Calculated properties

[rev-vdW-DF2] the reaction Ti(CH3CH(CH3)O)3(CH3C(CH3)O)* → Ti(CH3CH(CH3)O)3* + CH3C(CH3)O* on Si/Ti-terminated C54-TiSi2(131) (axes a < b < c): dTS(Ti-O), breaking bond = 3.04 Å, magnitude of the imaginary frequency at the transition state in the rigid-slab approximation = 53 cm⁻¹, Q_ads^TS (Bader, net) = -1.54 e, ZPVE correction to the forward barrier height = -0.02 eV